Relaxed structures from a DFT study of the ligand transfer F* + Al(CH3)3 → CH3* + AlF(CH3)2, which hands CH3 to a top Zr atom (originally bonded to 6 F; already with 2 CH3 in place of as many F) on β-ZrF4(100)

They can include metastable forms and reference structures, such as a clean host or a free molecule. Learned potentials proposed many of the starting structures, and made any amorphous part.

A slab (AlC5F126H15Zr32), relaxed in r2SCAN+rVV10 with the first 54 atoms held:
179
Lattice="12.5928 0 0 3.1541 12.1914 0 0 0 30" pbc="T T F"
F 8.293 0.229 6.013
F 3.203 1.425 6
F 3.574 6.325 6.014
F 11.076 7.521 6
F 10.513 4.226 6.604
F 6.764 6.041 6.618
F 5.794 10.322 6.604
F 14.638 12.137 6.617
F 1.495 4.386 6.896
F 9.369 10.482 6.896
F 5.878 0.895 7.079
F 13.751 6.991 7.079
F 4.005 3.724 7.285
F 11.879 9.819 7.285
Zr 4.113 1.719 7.613
Zr 2.83 5.574 7.57
Zr 11.987 7.815 7.613
Zr 10.704 11.67 7.57
F 10.845 2.102 8.087
F 6.126 8.197 8.088
F 8.74 5.354 8.188
F 4.021 11.45 8.188
F 11.486 5.972 8.32
F 6.767 12.068 8.32
F 4.787 5.819 8.4
F 12.66 11.915 8.4
Zr 11.532 0.152 8.48
Zr 10.416 4.125 8.471
Zr 6.812 6.248 8.48
Zr 5.697 10.221 8.471
F 7.436 0.999 9.049
F 2.662 2.151 9
F 2.717 7.094 9.049
F 10.536 8.247 9.001
F 0.376 1.393 9.327
F 5.309 2.244 9.284
F 8.855 3.015 9.265
F 12.305 3.808 9.312
F 6.688 4.335 9.289
F 8.249 7.488 9.327
F 13.182 8.34 9.285
F 4.135 9.111 9.265
F 7.586 9.904 9.312
F 14.561 10.431 9.289
F 2.225 4.56 9.396
F 10.1 10.656 9.396
F 10.72 0.757 10.428
Zr 7.088 2.545 10.386
Zr 1.327 2.974 10.4
F 10.132 5.055 10.414
F 6.001 6.853 10.428
Zr 2.369 8.641 10.386
Zr 9.201 9.069 10.4
F 5.413 11.15 10.414
F 6.184 0.957 11.442
F 3.123 3.334 11.445
F 9.717 7.293 11.438
F 1.835 1.192 11.453
F 8.635 1.638 11.493
F 8.027 4.053 11.468
F 14.1 7.062 11.46
F 3.925 7.738 11.485
F 10.962 9.462 11.503
F 13.486 9.603 11.53
F 3.308 10.147 11.465
F 8.688 10.744 11.547
F 12.283 2.451 11.567
F 5.632 3.455 11.574
F 13.396 4.626 11.562
F 7.569 8.552 11.558
Zr 9.388 5.391 12.328
Zr 4.665 11.483 12.349
F 12.206 0.088 12.371
Zr 10.612 1.467 12.374
F 10.295 3.487 12.371
F 7.503 6.198 12.374
Zr 5.88 7.559 12.368
F 5.578 9.58 12.363
F 11.392 5.686 12.742
F 5.102 5.679 12.751
F 6.678 11.777 12.802
F 12.963 11.792 12.786
F 2.702 5.216 13.056
F 12.494 7.89 13.104
F 4.58 1.789 13.237
Zr 4.269 3.818 13.151
Zr 13.392 5.988 13.184
Zr 12.192 9.91 13.162
F 10.574 11.28 13.198
Zr 8.695 12.09 13.161
F 6.911 1.333 13.904
F 2.544 2.876 13.91
F 9.415 6.753 13.937
F 1.487 0.628 13.971
F 9.317 1.823 13.99
F 8.665 4.34 14.042
F 4.552 7.877 13.977
F 10.572 8.915 14.035
F 14.118 9.714 14.027
F 8.369 10.12 14.006
F 3.947 10.397 14.02
F 11.828 1.87 14.089
F 6.197 3.699 14.09
F 13.073 4.135 14.122
F 2.147 7.297 14.096
F 7.077 7.998 14.055
F 5.019 0.139 15.143
Zr 7.798 2.766 15.106
F 4.065 4.562 15.081
F 12.606 6.378 15.097
Zr 8.874 8.391 15.086
F 12.076 10.641 15.149
Zr 0.987 2.294 15.16
Zr 3.096 8.835 15.156
F 2.827 1.494 15.995
F 8.162 0.86 16.127
F 7.998 6.761 16.058
F 4.908 9.168 16.18
F 9.778 10.057 16.159
F 6.099 2.229 16.256
F 9.52 2.989 16.262
F 1.908 3.791 16.337
F 3.491 7.075 16.29
F 10.443 7.592 16.267
F 13.877 8.395 16.277
F 0.465 0.746 16.387
F 12.125 3.12 16.42
F 2.762 10.416 16.382
F 7.435 4.278 16.466
F 7.564 9.142 16.515
Zr 4.53 1.139 17.034
Zr 11.229 11.213 17.02
Zr 3.361 5.12 17.057
F 5.385 5.551 17.083
Zr 12.351 7.237 17.066
F 6.668 11.458 17.056
F 11.406 5.386 17.202
F 14.051 6.027 17.314
F 13.195 11.658 17.252
F 4.126 3.182 17.428
F 11.84 9.311 17.511
F 9.361 12.13 17.51
Zr 10.716 3.542 17.931
Zr 7.319 5.902 17.893
Zr 6.115 9.658 17.858
F 11.135 1.516 18.064
Zr 15.194 11.797 18.086
F 9.169 4.884 18.188
F 5.971 7.667 18.198
F 4.427 10.605 18.334
H 8.852 2.01 18.437
F 8.409 7.307 18.623
H 14.575 9.196 18.83
F 4.095 1.017 18.857
F 3.443 5.317 18.92
F 12.3 7.189 18.94
F 11.322 11.631 19.006
H 1.19 1.407 19.28
F 11.839 3.842 19.414
F 6.732 4.943 19.42
C 14.439 10.147 19.363
C 8.96 2.315 19.481
F 7.022 9.98 19.472
C 0.515 0.66 19.725
H 8.37 3.186 19.749
H 13.388 10.211 19.653
H 9.967 2.3 19.899
H 15.034 10.087 20.28
H 1.124 0.007 20.354
H 12.417 1.216 20.366
Al 8.201 0.672 20.478
H 5.833 1.741 20.589
H 8.878 12.19 20.779
C 6.339 0.872 21.015
H 13.699 12.086 21.341
C 12.669 12.105 21.706
H 12.421 11.083 22.008
H 6.299 0.992 22.103
H 9.522 0.512 22.624

A slab (AlC5F126H15Zr32), relaxed in r2SCAN+rVV10 with the first 54 atoms held:
179
Lattice="12.5928 0 0 3.1541 12.1914 0 0 0 30" pbc="T T F"
F 8.293 0.229 6.013
F 3.203 1.425 6
F 3.574 6.325 6.014
F 11.076 7.521 6
F 10.513 4.226 6.604
F 6.764 6.041 6.618
F 5.794 10.322 6.604
F 14.638 12.137 6.618
F 1.495 4.386 6.896
F 9.369 10.482 6.896
F 5.878 0.895 7.079
F 13.751 6.991 7.079
F 4.005 3.724 7.285
F 11.879 9.819 7.285
Zr 4.113 1.719 7.613
Zr 2.83 5.574 7.57
Zr 11.987 7.815 7.613
Zr 10.704 11.67 7.57
F 10.845 2.102 8.087
F 6.126 8.197 8.088
F 8.74 5.354 8.188
F 4.021 11.45 8.188
F 11.486 5.972 8.32
F 6.767 12.068 8.32
F 4.787 5.819 8.4
F 12.66 11.915 8.4
Zr 11.532 0.152 8.48
Zr 10.416 4.125 8.471
Zr 6.812 6.248 8.48
Zr 5.697 10.221 8.471
F 7.436 0.999 9.049
F 2.662 2.151 9
F 2.717 7.094 9.049
F 10.536 8.247 9.001
F 0.376 1.393 9.327
F 5.309 2.244 9.284
F 8.855 3.015 9.265
F 12.305 3.808 9.312
F 6.688 4.335 9.289
F 8.249 7.488 9.327
F 13.182 8.34 9.285
F 4.135 9.111 9.265
F 7.586 9.904 9.312
F 14.561 10.431 9.289
F 2.225 4.56 9.396
F 10.1 10.656 9.396
F 10.72 0.757 10.428
Zr 7.088 2.545 10.386
Zr 1.327 2.974 10.4
F 10.132 5.055 10.414
F 6.001 6.853 10.428
Zr 2.369 8.641 10.386
Zr 9.201 9.069 10.4
F 5.413 11.15 10.414
F 1.826 1.189 11.449
F 9.71 7.291 11.449
F 6.217 0.955 11.456
F 8.64 1.646 11.491
F 3.102 3.329 11.47
F 5.623 3.479 11.546
F 8.024 4.059 11.466
F 13.39 4.642 11.547
F 14.082 7.06 11.461
F 3.917 7.736 11.493
F 10.974 9.449 11.48
F 13.486 9.577 11.535
F 3.302 10.15 11.474
F 12.28 2.456 11.552
F 7.563 8.553 11.558
F 8.685 10.735 11.558
Zr 9.384 5.39 12.341
Zr 4.663 11.484 12.347
F 12.207 0.093 12.391
Zr 10.608 1.467 12.368
F 10.292 3.49 12.368
F 7.495 6.198 12.381
Zr 5.882 7.562 12.37
F 5.569 9.579 12.361
F 5.102 5.688 12.76
F 11.391 5.692 12.771
F 6.671 11.777 12.772
F 12.96 11.784 12.762
F 2.703 5.189 13.074
F 4.61 1.786 13.158
Zr 4.295 3.814 13.153
Zr 13.405 5.984 13.171
F 12.498 7.888 13.182
Zr 12.18 9.907 13.161
F 10.57 11.275 13.166
Zr 8.681 12.083 13.171
F 1.504 0.651 13.96
F 6.892 1.248 14.008
F 9.297 1.796 13.981
F 11.814 1.935 14.047
F 2.641 2.839 13.994
F 8.661 4.318 14.036
F 9.376 6.735 13.965
F 4.564 7.899 13.993
F 10.497 8.918 13.962
F 14.163 9.738 13.998
F 6.23 3.643 14.056
F 13.108 4.099 14.067
F 2.166 7.299 14.06
F 7.08 8.017 14.062
F 8.351 10.17 14.067
F 3.987 10.423 14.063
F 4.824 0.202 15.115
Zr 0.984 2.297 15.14
Zr 7.815 2.733 15.124
F 4.144 4.594 15.072
F 12.642 6.302 15.135
Zr 8.86 8.404 15.115
Zr 3.092 8.852 15.146
F 12.087 10.583 15.116
F 7.999 6.818 16.146
F 12.719 0.78 16.192
F 8.24 0.911 16.211
F 2.645 1.447 16.181
F 9.569 3.065 16.209
F 1.93 3.866 16.248
F 10.507 7.565 16.174
F 13.849 8.367 16.172
F 9.829 9.969 16.201
F 6.092 2.237 16.252
F 3.451 7.067 16.264
F 4.882 9.139 16.256
F 12.197 3.212 16.447
F 7.442 4.296 16.445
F 7.538 9.225 16.538
F 2.754 10.368 16.468
Zr 4.518 1.148 17.044
Zr 3.374 5.13 17.034
Zr 12.366 7.239 17.019
F 5.386 5.588 17.11
Zr 11.262 11.208 17.062
F 11.266 5.44 17.219
F 6.61 11.494 17.235
F 13.265 11.594 17.241
F 9.34 12.11 17.34
F 4.106 3.178 17.364
F 14.009 6.024 17.364
F 11.921 9.216 17.499
Zr 10.775 3.563 17.881
Zr 6.077 9.646 17.915
Zr 7.352 5.789 17.951
F 10.879 1.586 18.146
Zr 15.257 11.874 18.087
F 6.2 7.648 18.243
H 1.103 2.108 18.328
F 8.994 4.358 18.424
F 4.342 10.554 18.479
H 14.454 9.052 18.582
F 8.695 6.954 18.654
F 4.438 1.09 18.918
C 0.948 1.198 18.915
F 3.423 5.217 18.902
H 2.882 7.632 18.898
F 11.236 11.368 18.933
F 12.173 7.06 18.977
H 1.932 0.761 19.109
C 2.212 8.362 19.361
F 11.638 3.864 19.522
F 6.575 5.036 19.491
F 6.936 9.94 19.557
H 0.556 1.519 19.886
H 2.823 8.96 20.044
H 13.587 10.799 20.088
C 14.364 11.568 20.064
H 10.78 0.302 20.458
H 1.415 5.043 20.517
Al 13.347 7.544 20.474
H 11.709 9.547 20.747
H 15.165 11.261 20.749
C 13.748 5.8 21.261
C 12.161 8.796 21.4
H 12.903 5.412 21.837
H 2.008 5.86 21.945
H 11.339 8.257 21.883
H 12.68 9.345 22.192

A slab (AlC5F126H15Zr32), relaxed in r2SCAN+rVV10 with the first 54 atoms held:
179
Lattice="12.5928 0 0 3.1541 12.1914 0 0 0 30" pbc="T T F"
F 8.293 0.229 6.013
F 3.203 1.425 6
F 3.574 6.325 6.014
F 11.076 7.521 6
F 10.513 4.226 6.604
F 6.764 6.041 6.618
F 5.794 10.322 6.604
F 14.638 12.137 6.617
F 1.495 4.386 6.896
F 9.369 10.482 6.896
F 5.878 0.895 7.079
F 13.751 6.991 7.079
F 4.005 3.724 7.285
F 11.879 9.819 7.285
Zr 4.113 1.719 7.613
Zr 2.83 5.574 7.57
Zr 11.987 7.815 7.613
Zr 10.704 11.67 7.57
F 10.845 2.102 8.087
F 6.126 8.197 8.088
F 8.74 5.354 8.188
F 4.021 11.45 8.188
F 11.486 5.972 8.32
F 6.767 12.068 8.32
F 4.787 5.819 8.4
F 12.66 11.915 8.4
Zr 11.532 0.152 8.48
Zr 10.416 4.125 8.471
Zr 6.812 6.248 8.48
Zr 5.697 10.221 8.471
F 7.436 0.999 9.049
F 2.662 2.151 9
F 2.717 7.094 9.049
F 10.536 8.247 9.001
F 0.376 1.393 9.327
F 5.309 2.244 9.284
F 8.855 3.015 9.265
F 12.305 3.808 9.312
F 6.688 4.335 9.289
F 8.249 7.488 9.327
F 13.182 8.34 9.285
F 4.135 9.111 9.265
F 7.586 9.904 9.312
F 14.561 10.431 9.289
F 2.225 4.56 9.396
F 10.1 10.656 9.396
F 10.72 0.757 10.428
Zr 7.088 2.545 10.386
Zr 1.327 2.974 10.4
F 10.132 5.055 10.414
F 6.001 6.853 10.428
Zr 2.369 8.641 10.386
Zr 9.201 9.069 10.4
F 5.413 11.15 10.414
F 1.829 1.193 11.449
F 9.705 7.287 11.447
F 6.212 0.964 11.465
F 8.639 1.645 11.492
F 3.108 3.339 11.465
F 5.619 3.481 11.541
F 8.023 4.057 11.473
F 14.097 7.058 11.465
F 3.925 7.742 11.491
F 10.97 9.435 11.483
F 13.493 9.583 11.54
F 3.305 10.152 11.47
F 8.675 10.738 11.548
F 12.278 2.457 11.551
F 13.399 4.638 11.556
F 7.563 8.551 11.557
Zr 9.385 5.392 12.341
Zr 4.663 11.484 12.343
F 12.21 0.097 12.384
Zr 10.607 1.468 12.366
F 10.288 3.488 12.368
F 7.495 6.196 12.39
Zr 5.887 7.563 12.372
F 5.575 9.584 12.369
F 5.099 5.688 12.761
F 11.391 5.688 12.763
F 6.673 11.785 12.767
F 12.966 11.787 12.754
Zr 4.294 3.814 13.149
F 2.701 5.192 13.106
F 10.566 11.272 13.123
F 4.623 1.792 13.187
Zr 13.4 5.988 13.181
F 12.496 7.888 13.152
Zr 12.179 9.912 13.16
Zr 8.679 12.075 13.175
F 1.507 0.638 13.96
F 6.895 1.224 14.033
F 9.29 1.801 13.987
F 11.809 1.93 14.047
F 2.622 2.833 13.956
F 6.265 3.65 14.026
F 9.39 6.75 13.961
F 4.565 7.894 13.987
F 10.535 8.922 14.011
F 14.13 9.729 14.04
F 3.961 10.415 14.047
F 13.089 4.1 14.075
F 8.685 4.331 14.056
F 2.163 7.313 14.068
F 7.084 8.018 14.064
F 8.369 10.154 14.051
F 4.817 0.175 15.121
Zr 0.99 2.297 15.124
Zr 7.807 2.742 15.115
F 4.164 4.54 15.081
F 12.641 6.321 15.12
Zr 8.868 8.397 15.132
Zr 3.102 8.841 15.145
F 12.064 10.683 15.084
F 7.979 6.796 16.131
F 12.743 0.79 16.186
F 2.656 1.457 16.163
F 6.03 2.271 16.21
F 9.617 3.071 16.208
F 1.94 3.852 16.236
F 10.471 7.565 16.232
F 4.893 9.153 16.232
F 9.813 10.001 16.194
F 8.212 0.99 16.255
F 3.506 7.055 16.254
F 13.937 8.364 16.264
F 12.206 3.198 16.464
F 7.476 4.262 16.48
F 7.542 9.212 16.547
F 2.768 10.399 16.455
Zr 4.504 1.152 17.044
Zr 3.378 5.128 17.042
Zr 11.254 11.241 17.039
F 5.41 5.554 17.102
Zr 12.373 7.259 17.055
F 6.572 11.492 17.229
F 13.258 11.697 17.173
F 11.286 5.43 17.271
F 14.041 6.012 17.326
F 9.334 12.138 17.343
F 4.075 3.179 17.438
F 11.947 9.287 17.401
Zr 10.776 3.546 17.859
Zr 6.076 9.64 17.917
Zr 7.355 5.789 17.957
Zr 15.228 11.818 18.066
F 6.181 7.639 18.244
F 10.909 1.587 18.265
F 9.038 4.356 18.442
H 1.085 2.002 18.484
F 4.28 10.407 18.488
F 8.687 6.977 18.631
F 4.407 1.061 18.916
F 3.447 5.35 18.899
F 12.331 7.209 18.928
F 11.254 11.381 18.912
C 0.928 1.046 18.994
H 1.91 0.611 19.197
F 11.808 3.865 19.477
F 6.608 5.004 19.492
F 6.943 9.959 19.548
H 13.908 9.962 19.664
C 14.304 10.97 19.852
H 0.483 1.286 19.97
H 13.471 11.574 20.224
H 10.32 6.199 20.726
H 15.05 10.894 20.651
H 13.702 5.997 20.982
H 1.82 4.392 21.139
H 9.331 4.854 21.304
H 10.921 1.836 21.481
Al 11.862 4.26 21.492
C 13.648 5.061 21.545
C 10.262 5.405 21.477
C 11.619 2.403 22.11
H 12.548 1.828 22.164
H 10.133 5.912 22.439
H 13.958 5.292 22.569
H 11.186 2.384 23.116

A slab (C3F125H9Zr32), relaxed in r2SCAN+rVV10 with the first 54 atoms held:
169
Lattice="12.5928 0 0 3.1541 12.1914 0 0 0 30" pbc="T T F"
F 8.293 0.229 6.014
F 3.203 1.425 6
F 3.574 6.325 6.014
F 11.076 7.521 6
F 10.513 4.226 6.604
F 6.764 6.041 6.618
F 5.794 10.322 6.604
F 14.638 12.137 6.618
F 1.495 4.386 6.896
F 9.369 10.482 6.896
F 5.878 0.895 7.079
F 13.751 6.991 7.079
F 4.005 3.724 7.285
F 11.879 9.819 7.285
Zr 4.113 1.719 7.613
Zr 2.83 5.574 7.57
Zr 11.987 7.815 7.613
Zr 10.704 11.67 7.57
F 10.845 2.102 8.087
F 6.126 8.197 8.088
F 8.74 5.354 8.188
F 4.021 11.45 8.188
F 11.486 5.972 8.32
F 6.767 12.068 8.32
F 4.787 5.819 8.4
F 12.66 11.915 8.4
Zr 11.532 0.152 8.48
Zr 10.416 4.125 8.471
Zr 6.812 6.248 8.48
Zr 5.697 10.221 8.471
F 7.436 0.999 9.049
F 2.662 2.151 9
F 2.717 7.094 9.049
F 10.536 8.247 9.001
F 0.376 1.393 9.327
F 5.309 2.244 9.284
F 8.855 3.015 9.265
F 12.305 3.808 9.312
F 6.688 4.335 9.289
F 8.249 7.488 9.327
F 13.182 8.34 9.285
F 4.135 9.111 9.265
F 7.586 9.904 9.312
F 14.561 10.431 9.289
F 2.225 4.56 9.396
F 10.1 10.656 9.396
F 10.72 0.757 10.428
Zr 7.088 2.545 10.386
Zr 1.327 2.974 10.4
F 10.132 5.055 10.414
F 6.001 6.853 10.428
Zr 2.369 8.641 10.386
Zr 9.201 9.069 10.4
F 5.413 11.15 10.414
F 9.728 7.303 11.437
F 6.197 0.96 11.464
F 1.827 1.189 11.452
F 8.638 1.637 11.491
F 3.114 3.321 11.475
F 8.024 4.053 11.464
F 14.117 7.067 11.474
F 3.931 7.742 11.473
F 10.969 9.464 11.484
F 13.476 9.601 11.513
F 3.303 10.15 11.47
F 8.705 10.749 11.547
F 12.279 2.459 11.551
F 5.629 3.46 11.577
F 13.402 4.632 11.566
F 7.559 8.566 11.56
Zr 9.386 5.4 12.331
F 7.506 6.208 12.344
F 12.211 0.098 12.383
Zr 10.62 1.469 12.367
F 10.286 3.486 12.362
Zr 5.869 7.567 12.372
F 5.574 9.596 12.395
Zr 4.665 11.484 12.355
F 5.122 5.684 12.771
F 11.391 5.664 12.766
F 6.685 11.79 12.794
F 12.962 11.781 12.78
F 2.715 5.215 13.063
F 12.472 7.87 13.078
Zr 12.181 9.886 13.125
Zr 4.292 3.823 13.164
Zr 13.401 5.988 13.195
F 10.581 11.262 13.216
Zr 8.695 12.075 13.179
F 4.619 1.779 13.26
F 6.947 1.287 13.943
F 9.389 6.773 13.931
F 1.526 0.646 13.967
F 9.338 1.814 13.978
F 2.632 2.861 13.98
F 8.641 4.34 14.02
F 4.497 7.918 13.961
F 14.089 9.696 14.015
F 8.345 10.105 13.979
F 3.894 10.443 14.036
F 11.855 1.928 14.059
F 6.205 3.646 14.116
F 13.129 4.129 14.127
F 2.112 7.293 14.149
F 7.035 7.955 14.066
F 10.585 8.94 14.074
Zr 7.831 2.743 15.099
F 4.127 4.641 15.071
F 12.55 6.36 15.101
Zr 8.803 8.388 15.133
F 5.07 0.112 15.197
Zr 1.027 2.294 15.16
Zr 3.077 8.881 15.201
F 12.146 10.675 15.157
F 8.371 0.851 16.126
F 2.763 1.42 16.149
F 8.035 6.739 16.121
F 9.745 10.092 16.127
F 9.59 3.104 16.156
F 4.849 9.252 16.162
F 0.262 0.79 16.26
F 6.236 2.095 16.326
F 1.969 3.801 16.305
F 3.47 7.102 16.292
F 10.442 7.639 16.254
F 13.811 8.418 16.288
F 7.403 4.271 16.434
F 12.209 3.18 16.465
F 7.465 9.156 16.458
F 15.178 10.459 16.457
Zr 11.266 11.179 16.898
Zr 4.568 1.107 17.101
Zr 3.396 5.14 17.053
Zr 12.327 7.237 17.056
F 11.241 5.426 17.212
F 5.382 5.642 17.232
F 4.201 3.179 17.294
F 14.014 6.013 17.257
F 6.858 11.496 17.308
F 11.764 9.31 17.567
F 9.67 12.082 17.703
F 12.994 11.532 17.832
Zr 10.768 3.563 17.876
Zr 7.459 5.717 17.973
Zr 5.956 9.536 18.024
F 10.818 1.554 18.099
F 4.477 11.03 18.124
Zr 15.23 11.947 18.148
F 6.719 7.602 18.316
H 1.065 2.124 18.548
F 8.912 4.027 18.451
H 3.247 8.657 18.506
F 9.085 6.548 18.566
F 3.285 5.093 18.921
F 12.348 7.174 18.93
F 4.583 1.204 18.971
C 4.215 8.491 18.991
H 4.361 7.418 19.122
C 0.734 1.294 19.187
F 11.593 3.881 19.532
F 6.665 5.019 19.535
H 1.632 0.823 19.594
F 6.865 10.051 19.6
H 12.778 1.737 20.023
H 4.134 8.923 19.996
H 14.257 10.059 19.976
C 14.712 11.051 20.085
H 13.964 11.703 20.557
H 2.964 10.966 20.772

A slab (AlC5F126H15Zr32), relaxed in r2SCAN+rVV10 with the first 54 atoms held:
179
Lattice="12.5928 0 0 3.1541 12.1914 0 0 0 30" pbc="T T F"
F 8.293 0.229 6.013
F 3.203 1.425 6
F 3.574 6.325 6.014
F 11.076 7.521 6
F 10.513 4.226 6.604
F 6.764 6.041 6.618
F 5.794 10.322 6.604
F 14.638 12.137 6.617
F 1.495 4.386 6.896
F 9.369 10.482 6.896
F 5.878 0.895 7.079
F 13.751 6.991 7.079
F 4.005 3.724 7.285
F 11.879 9.819 7.285
Zr 4.113 1.719 7.613
Zr 2.83 5.574 7.57
Zr 11.987 7.815 7.613
Zr 10.704 11.67 7.57
F 10.845 2.102 8.087
F 6.126 8.197 8.088
F 8.74 5.354 8.188
F 4.021 11.45 8.188
F 11.486 5.972 8.32
F 6.767 12.068 8.32
F 4.787 5.819 8.4
F 12.66 11.915 8.4
Zr 11.532 0.152 8.48
Zr 10.416 4.125 8.471
Zr 6.812 6.248 8.48
Zr 5.697 10.221 8.471
F 7.436 0.999 9.049
F 2.662 2.151 9
F 2.717 7.094 9.049
F 10.536 8.247 9.001
F 0.376 1.393 9.327
F 5.309 2.244 9.284
F 8.855 3.015 9.265
F 12.305 3.808 9.312
F 6.688 4.335 9.289
F 8.249 7.488 9.327
F 13.182 8.34 9.285
F 4.135 9.111 9.265
F 7.586 9.904 9.312
F 14.561 10.431 9.289
F 2.225 4.56 9.396
F 10.1 10.656 9.396
F 10.72 0.757 10.428
Zr 7.088 2.545 10.386
Zr 1.327 2.974 10.4
F 10.132 5.055 10.414
F 6.001 6.853 10.428
Zr 2.369 8.641 10.386
Zr 9.201 9.069 10.4
F 5.413 11.15 10.414
F 6.185 0.957 11.444
F 3.123 3.333 11.447
F 9.717 7.293 11.439
F 1.834 1.192 11.451
F 8.635 1.638 11.493
F 8.027 4.053 11.468
F 14.102 7.062 11.461
F 3.925 7.739 11.485
F 10.962 9.461 11.502
F 13.486 9.603 11.53
F 3.308 10.148 11.465
F 8.689 10.744 11.547
F 12.282 2.451 11.566
F 5.632 3.456 11.573
F 13.397 4.625 11.563
F 7.568 8.553 11.557
Zr 9.388 5.39 12.329
Zr 4.665 11.483 12.349
F 12.206 0.089 12.372
Zr 10.611 1.467 12.374
F 10.295 3.488 12.371
F 7.504 6.198 12.374
Zr 5.88 7.559 12.368
F 5.577 9.58 12.365
F 11.392 5.686 12.741
F 5.103 5.679 12.752
F 6.678 11.777 12.8
F 12.963 11.791 12.785
F 2.702 5.216 13.057
F 12.496 7.89 13.104
F 4.58 1.789 13.237
Zr 4.27 3.818 13.152
Zr 13.393 5.989 13.185
Zr 12.192 9.909 13.161
F 10.574 11.279 13.196
Zr 8.694 12.089 13.162
F 6.909 1.328 13.911
F 2.548 2.877 13.916
F 9.415 6.751 13.938
F 1.491 0.632 13.966
F 9.314 1.822 13.99
F 8.664 4.339 14.042
F 4.55 7.877 13.976
F 10.572 8.913 14.033
F 14.118 9.712 14.029
F 8.371 10.121 14.006
F 3.945 10.4 14.021
F 11.827 1.876 14.086
F 6.198 3.696 14.091
F 13.072 4.136 14.125
F 2.148 7.295 14.102
F 7.077 7.999 14.053
F 5.007 0.138 15.144
Zr 7.798 2.764 15.108
F 4.068 4.566 15.081
F 12.604 6.379 15.098
Zr 8.875 8.39 15.087
F 12.076 10.642 15.146
Zr 0.985 2.295 15.161
Zr 3.098 8.835 15.157
F 2.816 1.492 16.01
F 8.164 0.863 16.131
F 7.995 6.762 16.056
F 4.912 9.172 16.172
F 9.782 10.053 16.159
F 6.097 2.227 16.257
F 9.523 2.992 16.26
F 1.908 3.794 16.335
F 3.497 7.078 16.293
F 10.442 7.588 16.268
F 13.882 8.395 16.283
F 0.445 0.738 16.361
F 12.127 3.113 16.435
F 2.763 10.42 16.387
F 7.436 4.276 16.469
F 7.564 9.147 16.511
Zr 4.528 1.138 17.038
Zr 11.233 11.212 17.02
Zr 3.363 5.12 17.056
F 5.387 5.547 17.084
Zr 12.352 7.235 17.068
F 6.654 11.462 17.07
F 11.412 5.382 17.211
F 13.198 11.655 17.245
F 14.054 6.028 17.311
F 4.125 3.181 17.429
F 11.843 9.309 17.511
F 9.362 12.126 17.506
Zr 10.712 3.537 17.936
Zr 7.322 5.902 17.893
Zr 6.116 9.652 17.859
F 11.121 1.507 18.083
Zr 15.205 11.794 18.083
F 9.171 4.886 18.187
F 5.971 7.662 18.196
F 4.41 10.553 18.347
H 8.831 2.019 18.427
F 8.412 7.312 18.615
F 4.117 1.019 18.865
F 3.441 5.32 18.919
F 12.313 7.193 18.943
H 14.581 9.228 18.896
F 11.328 11.628 19.005
H 1.171 1.552 19.13
F 11.817 3.841 19.43
F 6.733 4.958 19.426
C 14.444 10.191 19.407
C 8.927 2.324 19.471
F 7.024 9.981 19.472
C 0.621 0.73 19.61
H 8.33 3.191 19.732
H 13.395 10.261 19.699
H 9.933 2.325 19.897
H 1.345 0.134 20.17
H 12.532 1.204 20.326
H 15.045 10.154 20.322
Al 8.2 0.67 20.475
H 5.807 1.682 20.615
H 8.898 12.127 20.778
C 6.338 0.82 21.025
H 13.725 12.158 21.334
C 12.694 12.14 21.697
H 12.483 11.109 21.998
H 6.306 0.922 22.115
H 9.525 0.546 22.616
